Formula  Case  Method  Remark  Result
F atom at the [1$\bar{1}$00]-axis symmetric tilt grain boundary on the (11$\bar{2}$4) plane of hcp Ru  substitutional at the most compressed Ru site, one solute per 0.65 nm²  r2SCAN  this method missed its lab check  dopant or impurity segregation energy, bulk Ru substitutional site as zero (negative if trapped) -0.68 eV
Ru(0001)/β-Si$_3$N$_4$(0001) CSL heterointerface containing F  one impurity atom per 1.58 nm², near-coincidence match of 25:3 surface cells, in-plane rotation 30°, misfit accommodated by straining Si$_3$N$_4$ 2.6% and 2.6%  r2SCAN  not checked against measurements; an idealized interface, with no sites tried inside the Si3N4  solute binding energy at the most stable site relative to a substitutional site in bulk Ru, negative if bound -4.28 eV
P at the coincidence interface of Ru(0001) with Ti(0001)  most stable interstitial site, one solute atom per 1.01 nm², matched at 16:13 surface cells, rotated by 13.9°, Ti strained by 2.2% and 2.2%  r2SCAN  not checked against measurements; an idealized interface, with no sites tried inside the Ti; a lower structure may exist  dopant or impurity segregation energy, bulk Ru substitutional site as zero (negative if trapped) -1.50 eV